B20 RuSi, Ni interstitial (Ni$_{i}$) / r2SCAN with HSE06 band edges (remark: a lower state may be missing; a further charge may be stable; this method missed its lab check) / sole stable charge state: 0.00 e
wurtzite CdSe [#186], Zn on the Cd site (ZnCd) / DD-RSH-CAM / sole stable charge state: 0.00 e
zinc-blende AlAs [#216], N on the As site (NAs) / HSE06 / sole stable charge state: 0.00 e
zinc-blende BP, N on the P site (NP) / HSE06 / sole stable charge state: 0.00 e
3R-MoS$_{2}$, Te on the S site (TeS), at the 3a Wyckoff position with 3 Mo nearest neighbours, average distance 2.40 Å / HSE06 / sole stable charge state: 0.00 e
2H-MoTe$_{2}$ [#194], S on the Te site (STe) / HSE06 / sole stable charge state: 0.00 e
cubic ZnSe, O on the Se site (OSe) / HSE06 / sole stable charge state: 0.00 e
Si2CN4 [Aea2], F on N's site, on the 8b site with 1 C neighbours at a mean 1.21 Å / r2SCAN with HSE06 band edges (remark: a further charge may be stable) / sole stable charge state: 0.00 e
wurtzite AlN, B on the Al site (BAl) / HSE06 / sole stable charge state: 0.00 e
gamma-InSe [#160], O on the Se site (OSe), at the 3a Wyckoff position with 3 In nearest neighbours, average distance 2.65 Å / r2SCAN+rVV10 with HSE06 band edges / sole stable charge state: 0.00 e
2H-WS$_{2}$ [#194], O on the S site (OS) / DD-RSH-CAM / sole stable charge state: 0.00 e
tetragonal ordered Ge$_{0.25}$Si$_{0.75}$ [#115], Pd interstitial (Pd$_{i}$), ordered alloy / HSE06 (remark: a lower state may be missing; a further charge may be stable; this method missed its lab check) / sole stable charge state: 0.00 e